Calculated properties

crystal; symmetry; functional; shear modulus [GPa]; Young's modulus [GPa]; Poisson ratio; density [g/cm³]; hydrostatic bulk modulus [GPa]; universal anisotropy index
Mg₂Pd₄InSb; R3̄m; r2SCAN; 33.7; 92.6; 0.37; 8.79; 121; 3.5
CaCu5-type YFe₅; -; r2SCAN; 60.2; 155; 0.28; 6.82; 118; 0.15